Computed values

With HSE, we obtain for a dangling-bond C adatom (over second-layer C, Si3 backbonds) near SiO2/4H-SiC on the polar faces (0.5 Å into the amorphous SiO2 from interface 1, the Si face, (0001), of 4H-SiC against SiO2, total charge +1, reaction: among the atoms of C-H + H in a bond of the channel, a step that breaks C-H, Si-C and Si-H and forms C-Si and C-H) (remark: one path at one site in one model; this method missed its lab check) a reaction energy (final less initial state) of -2.51 eV.
With HSE06 on r2SCAN geometries, we obtain for a Ga atom (with a share of the trapped electrons; neighbours O at 1.86, 1.97 and 2.11 Å; nearest metal Zn at 2.59 Å; 1.55 Å from the defect) at an O vacancy (charge 0; the missing O was bonded to 2 Ga and 1 Zn; nearest metals Ga at 1.6 Å, Zn at 1.7 Å, Ga at 2.8 Å, Zn at 3.0 Å and Ga at 3.2 Å) in amorphous Ga-Zn oxide (Ga:Zn = 1:1) (remark: such values missed their lab check; a learned potential made the glass) a quadrupole coupling C_Q of ⁷¹Ga of -31.7 MHz and a field-gradient asymmetry η of 0.65.
With DD-r2SCAN, we obtain for the niobium–yttrium complex (Nb_Zr–Y_Zr) in m-ZrO2 (lowest-energy configuration for each charge state) (remark: not checked against measurements) a relaxation volume (charge 0) of 2.1 Å³, a slope of the formation energy with tensile biaxial strain in the (001) plane (charge 0) of -27 meV/% and a slope of the formation energy with tensile strain under uniaxial stress along [100] (charge 0) of -10 meV/%.
With DD-r2SCAN + one-dimensional multiphonon theory with HSE06 coupling, we obtain for the yttrium–vacancy complex (Y_Al–Va_O) in alpha-Al2O3 (spin state with total moment 0 μB for defect charge 0 and 1 μB for defect charge -1) (remark: such values missed their lab check badly, and real capture can be far faster) a direct multiphonon capture cross-section at 300 K (electron capture at charge 0) of 1.5e-17 cm².